Q: What does r2SCAN+rVV10 give for AlGa$_2$MgLiTe$_4$ in P2$_1$/c?
A: The computed smallest direct band-gap energy E$_g$,dir is 0.55 eV.

Q: What does Boltzmann equation in PET-MAD, on a structure that the potential relaxed and DFT didn't, with Be's mass set to 65.4 give for Be$_2$GeO$_4$ in R$\bar{3}$ (temperature: 300, mass of: Be, mass: 65.4)?
A: The coherence fraction κ$_C$/κ$_L$ at room temperature (MLIP, BTE, one element's mass changed) is 2.86 %, the Γ$_{4ph}$/Γ$_{total}$ of heat-carrying modes (300 K, MLIP-based BTE, modified mass for one element) is 3.2 %, the phonon MFP at 50% κ$_L$ accumulation at room temperature from the MLIP-based BTE with the atomic mass of one element modified is 142.8 nm, the lattice thermal conductivity along the a axis at room temperature from the Boltzmann transport equation using a machine learning interatomic potential, with the mass of one element altered is 20.21 W m-1 K-1, the lattice thermal conductivity along the b axis at room temperature from the Boltzmann transport equation using a machine-learning potential with the atomic mass of one element changed is 20.21 W m-1 K-1 and the κ$_{lat}$,c (300 K, BTE, ML potential, mass substitution on one element) is 37.76 W m-1 K-1.

Q: What does Boltzmann equation in r2SCAN+rVV10 give for Li6SrBi2Te in R3m (temperature: 300) (remark: relaxed again to a volume 10% larger than its try's)?
A: The directionally averaged lattice thermal conductivity κ$_L$ at room temperature from the r2SCAN phonon BTE is 1.61 W m-1 K-1, the κ$_{lat}$ along the lowest-conductivity axis (T = 300 K, BTE, r²SCAN) is 1.26 W m-1 K-1, the κ$_L$,max/κ$_L$,min at room temperature (r2SCAN, BTE) is 1.42, the mean fractional phonon linewidth at room temperature from r²SCAN Boltzmann transport calculations is 5.28 % and the r2SCAN BTE coherent share of κ$_{lat}$ at room temperature is 12.42 %.

Task: estimate the r2SCAN+rVV10 result for a (12$\bar{3}$2) slab of Tl$_3$AsSe$_3$ in R3m.
Answer: specific surface energy 0.34 J/m^2

Q: What does DFT-HSE06 give for Li24B3As3(PO4)8 in P321?
A: The computed smallest direct band-gap energy E$_g$,dir is 1.19 eV and the computed SOC-corrected band gap is 1.18 eV.

Task: estimate the r2SCAN+rVV10 result for the (100) surface of TiTe3 in P21/m.
Answer: specific surface energy 0.26 J/m^2

Task: estimate the r2SCAN+U+rVV10 result for Ti$_2$NaBr$_3$Cl$_6$ in P6$_3$/m (spin-paired calculation).
Answer: formation energy -1.63 eV atom⁻¹

Q: What does DFT-r2SCAN give for FeMn$_2$H$_5$ in P4/nmm?
A: The crystal density is 4.85 g cm⁻³, the E$_{hull}$ (compound itself excluded from the hull) is 71 meV per atom, the E$_{coh}$ per atom is 2.88 eV atom⁻¹ and the density of states at the Fermi energy is 0.09 per eV per atom.

Q: What does BSE on r2SCAN give for (NF3)(CF4) in Cm?
A: The nitrogen K-edge XANES linear dichroic signal is 18.37 Mb and the redshift of the first nitrogen K-edge peak from the conduction band onset by the Bethe-Salpeter equation is 10 eV.

Q: What does Boltzmann equation in r2SCAN give for Be$_3$GePN$_5$ in P2$_1$ (temperature: 300)?
A: The directionally averaged lattice contribution to the thermal conductivity at room temperature (DFT, r2SCAN) is 56.5 W m-1 K-1, the κ$_{lat}$ along the lowest-conductivity axis (T = 300 K, BTE, r²SCAN) is 43.38 W m-1 K-1, the κ$_L$,max/κ$_L$,min at room temperature (r2SCAN, BTE) is 1.57, the mean fractional phonon linewidth at room temperature from r²SCAN Boltzmann transport calculations is 0.22 % and the r2SCAN BTE coherent share of κ$_{lat}$ at room temperature is 0.33 %.

Task: estimate the DFT-r2SCAN result for Nb$_2$Ti$_2$Ba$_3$KO$_{12}$ in P$\bar{4}$m2.
Answer: root-mean-square band velocity at E$_F$ 4.10 10⁵ m/s, ω$_p$ (E ∥ a) 2.58 eV, ω$_p$ (E ∥ b) 2.58 eV and c-axis plasma energy ħω_p 2.55 eV

Task: estimate the isotropic Eliashberg theory in r2SCAN result for TcSc$_3$C$_4$ in Immm.
Answer: T$_c$ (iso. Eliashberg, r2SCAN) 0.4 K

Q: What does r2SCAN+rVV10 give for IrScSe$_3$ in P2$_1$/c (spin-paired calculation)?
A: The K$_0$ is 102 GPa.

Q: What does DFT-HSE06 give for TaNaO$_2$ in P6$_3$/mmc?
A: The computed smallest direct band-gap energy E$_g$,dir is 2.38 eV.

Q: What does r2SCAN+rVV10 give for Al$_4$Ga$_2$Sb$_3$As$_3$ in C2?
A: The K$_0$ is 66 GPa.

Task: estimate the r2SCAN+U result for VAlDy$_2$O$_6$ in P2$_1$/c.
Answer: formation energy -3.53 eV atom⁻¹